DFT results

Crystal; Space group; Functional; E_mix (ref. Cu2GeSe3 and Cu2GeS3, both Cc) [meV/atom]
Cu2GeSeS2; #9; r²SCAN+D3(BJ)-ATM; 11.09